DFT results

crystal, symmetry, system, theory, work function [eV]
LaIr2Ga2, I4/mmm, "(101) slab, half a plane of La termination above Ir", r²SCAN, 2.96
Ba6Sn2NF, Fm-3m, "(111) slab, half a plane of F termination above Ba3Sn", r²SCAN+rVV10, 2.42
Ge2Te2S, Cmc21, "(001) slab, Te (out of TeS) termination above Ge", r²SCAN+rVV10, 4.87
Ti2CrPt, P4/mmm, "(001) surface, ending in Pt over Ti", r²SCAN, 4.62